Q: What does DFT-PBEsol give for neutral titanium on the hafnium site (site 3 of 3) in Hf3TiVN5 (R3m) (40 atoms per supercell) (remark: doubtful: the cells may differ in a second way, such as a distortion that only some of them made, so their differences needn't come from the stated change)?
A: The average DOS within approximately ±0.4 eV of the Fermi level is 0.421 states/eV per atom.

Task: estimate the DFT-r2SCAN result for a neutral Ta-on-Nb antisite in Ta4NbCN4 (P3m1) (40-atom cell).
Answer: average DOS within approximately ±0.4 eV of the Fermi level 0.303 states/eV per atom

Q: What does DFT-HSE06 give for a neutral hydrogen interstitial in Ir2RhGa4 (I4/mmm) (28 atoms per supercell)?
A: The average DOS within approximately ±0.4 eV of the Fermi level is 0.309 states/eV per atom.

Q: What does DFT-HSE06 give for a neutral scandium interstitial in Ca2ScAg3 (P4/mmm) (24 atoms per supercell)?
A: The average DOS within approximately ±0.4 eV of the Fermi level is 0.561 states/eV per atom.

Task: estimate the OFR2 result for a gallium atom occupying a hafnium lattice site in Hf2Si (I4/mcm) (on 1 of 16 sublattice sites).
Answer: average DOS within approximately ±0.4 eV of the Fermi level 0.511 states/eV per atom

Q: What does HSEsol give for a bismuth atom occupying a selenium lattice site (site 4 of 4) in Pt3TeSSe4 (P3m1) (on 1 of 16 sublattice sites)?
A: The average DOS within approximately ±0.4 eV of the Fermi level is 0.171 states/eV per atom.

Q: What does DFT-r2SCAN give for AuIn3SnSb (Pmm2)?
A: The average DOS within approximately ±0.4 eV of the Fermi level is 0.481 states/eV per atom.

Q: What does DFT-PBEsol give for a niobium atom occupying a tantalum lattice site in TaCu2 (P6/mmm) (on 1 of 12 sublattice sites)?
A: The average DOS within approximately ±0.4 eV of the Fermi level is 0.328 states/eV per atom.

Q: What does vdW-DF2 give for Si substituting for As (5-fold site) in Sr2Pd4PAs3 (P-4m2) (1 in 12)?
A: The average DOS within approximately ±0.4 eV of the Fermi level is 0.535 states/eV per atom.

Q: What does DFT (LDA) give for the neutral tungsten vacancy (site 3 of 3) in VW5N6 (P-6m2) (48 atoms per supercell)?
A: The average DOS within approximately ±0.4 eV of the Fermi level is 0.402 states/eV per atom.

Q: What does DFT-PBEsol give for a zinc atom occupying a copper lattice site in Au5CuBi (P4/mmm) (on 1 of 4 sublattice sites)?
A: The average DOS within approximately ±0.4 eV of the Fermi level is 0.361 states/eV per atom.

Q: What does DFT-HSE06 give for the neutral aluminum vacancy in Ca2RhAl3 (R-3m) (24 atoms per supercell)?
A: The average DOS within approximately ±0.4 eV of the Fermi level is 0.415 states/eV per atom.

Task: estimate the rev-vdW-DF2+U result for a gallium atom occupying a copper lattice site in CaCuO2 (P4/mmm) (on 1 of 8 sublattice sites).
Answer: average DOS within approximately ±0.4 eV of the Fermi level 0.146 states/eV per atom

Task: estimate the DFT-r2SCAN result for Zr4PtAg (P4/mmm).
Answer: average DOS within approximately ±0.4 eV of the Fermi level 0.585 states/eV per atom

Task: estimate the DFT-PBEsol result for a neutral Pt vacancy (site 5 of 5) in La2Pt8P (Cm) (33-atom cell).
Answer: average DOS within approximately ±0.4 eV of the Fermi level 0.470 states/eV per atom

Q: What does DFT (LDA) give for Ra2CaPtO6 (Fm-3m)?
A: The average DOS within approximately ±0.4 eV of the Fermi level is 0.643 states/eV per atom.

Q: What does TASK give for Zr5Ti3Se8 (Cm)?
A: The average DOS within approximately ±0.4 eV of the Fermi level is 0.380 states/eV per atom.

Task: estimate the N12 result for Cr substituting for Nb in ZrNbMn4 (F-43m) (1 in 4).
Answer: average DOS within approximately ±0.4 eV of the Fermi level 1.486 states/eV per atom, electron spin polarization in an energy window around EF 10.36 %, total magnetic moment per cell 9.799 μB and maximum local spin moment 0.711 μB

Task: estimate the DFT-PBEsol result for Cu2Pd4AuSn (Amm2).
Answer: average DOS within approximately ±0.4 eV of the Fermi level 0.364 states/eV per atom and Cu6AuSn–Pd6AuSn mixing energy (P-6m2 endmembers as reference) -85.37 meV per atom

Q: What does DFT-r2SCAN give for a neutral In vacancy (site 2 of 2) in MoPt12In3 (P4/mmm) (32-atom cell)?
A: The average DOS within approximately ±0.4 eV of the Fermi level is 0.697 states/eV per atom.

Q: What does DFT-r2SCAN give for an indium atom occupying a gold lattice site (11-fold site) in ZrAu3Al2 (P63/mmc) (on 1 of 18 sublattice sites)?
A: The average DOS within approximately ±0.4 eV of the Fermi level is 0.387 states/eV per atom.

Q: What does DFT-PBEsol give for a calcium atom occupying a strontium lattice site in Sr2Cu4GeAs3 (C222) (on 1 of 6 sublattice sites) (remark: doubtful: it relaxed to a cell whose proportions differ from the given one's by over 8%)?
A: The average DOS within approximately ±0.4 eV of the Fermi level is 0.305 states/eV per atom.

Q: What does DFT (LDA) give for a bromine atom occupying a tellurium lattice site in Zr6RuTe2 (P31m) (on 1 of 6 sublattice sites)?
A: The average DOS within approximately ±0.4 eV of the Fermi level is 0.855 states/eV per atom.

Task: estimate the HSEsol result for an yttrium atom occupying a hafnium lattice site (7-fold site) in Hf5AgSn3 (P63/mcm) (on 1 of 20 sublattice sites).
Answer: average DOS within approximately ±0.4 eV of the Fermi level 0.534 states/eV per atom

Task: estimate the r2SCAN+SOC result for Sr2Ag4BiSb3 (P-4m2).
Answer: average DOS within approximately ±0.4 eV of the Fermi level 0.242 states/eV per atom

Task: estimate the DFT-PBEsol result for neutral lead on the mercury site in PbSn2HgTe4 (P2/m) (32 atoms per supercell).
Answer: average DOS within approximately ±0.4 eV of the Fermi level 0.314 states/eV per atom

Q: What does DFT-r2SCAN give for IrRh5Pt2Al8 (Fmmm)?
A: The average DOS within approximately ±0.4 eV of the Fermi level is 0.283 states/eV per atom and the Rh3PtAl4–Ir3PtAl4 mixing energy (Pmmm endmembers as reference) is -3.170 meV per atom.

Task: estimate the r2SCAN+SOC result for Ta substituting for Zr in Zr2RuPt3Si4 (P-4m2) (1 in 8).
Answer: average DOS within approximately ±0.4 eV of the Fermi level 0.281 states/eV per atom

Q: What does OFR2 give for a neutral O vacancy in SrW4O12 (Im-3m) (34-atom cell) (remark: doubtful)?
A: The average DOS within approximately ±0.4 eV of the Fermi level is 0.228 states/eV per atom.

Task: estimate the rSCAN result for RuNiCuAl3 (P3m1).
Answer: average DOS within approximately ±0.4 eV of the Fermi level 0.433 states/eV per atom

Task: estimate the DFT (LDA) result for neutral boron on the aluminum site (site 1 of 5) in Al5BN3As3 (P3m1) (48 atoms per supercell).
Answer: average DOS within approximately ±0.4 eV of the Fermi level 0.118 states/eV per atom

Task: estimate the DFT-r2SCAN result for Cu2RhTi3 (P4/mmm).
Answer: average DOS within approximately ±0.4 eV of the Fermi level 0.946 states/eV per atom, electron spin polarization in an energy window around EF 1.02 % and maximum local spin moment 0.749 μB